DFT results

Calculations on Mn2HgCd [Fm-3m] with LDA (VWN) yield a density of states within about 0.2 eV of the Fermi level of 0.614 states/eV per atom, a mean Fermi velocity of 3.807 10⁵ m/s and a largest spin moment on one atom of 3.745 μB.

Calculations on Ru2GeSi [Pmc21] (on the lattice of Ni2GeSi) with WC yield a density of states within about 0.2 eV of the Fermi level of 0.715 states/eV per atom.

With rev-vdW-DF2, we obtain for WNbS4 [P-6m2, #187] a density of states within about 0.2 eV of the Fermi level of 0.434 states/eV per atom.

With LDA, we obtain for IrCu3 [R-3m] a density of states within about 0.2 eV of the Fermi level of 0.588 states/eV per atom and a mean Fermi velocity of 4.731 10⁵ m/s.